First-principles data

With rev-vdW-DF2, we obtain for the loss of one Cl atom from adsorbed MoCl<sub>4</sub> to the Mo(321) surface, leaving MoCl<sub>3</sub>* and Cl*, at a CO precoverage of 7.2 per nm² (slab area 1.11 × 10⁻¹⁴ cm² per cell) (remark: this method missed its lab check on clean surfaces' barriers; the layer rearranges into a higher form than its reference, and a lower one may exist; only an estimate, as no saddle converged; further bonds break past the saddle) an activation barrier from the adsorbed reactant of 0.64 eV, an energy of the transition state relative to the gas-phase reactant of -3.27 eV and an energy of the transition state less that on the clean surface, both relative to the gas of 2.64 eV.
Calculations on OH⁻-induced Si–Si cleavage of SiF<sub>3</sub>-SiH<sub>2</sub>SiH<sub>3</sub> in water (cluster model for Si) (3 extra explicit H2O, [etchant] = 1 M, associative pathway) with DLPNO-CCSD(T)/CBS//B3LYP-D4 plus ωB97M-V/SMD solvation (remark: this method missed its lab check) yield a Gibbs energy barrier at 25 °C (largest rise from the reactants or any minimum reached first) of 63.6 kJ/mol and a log10 of the Eyring rate per bond in s⁻¹ (25 °C, 1 mol/L of etchant) of 1.6.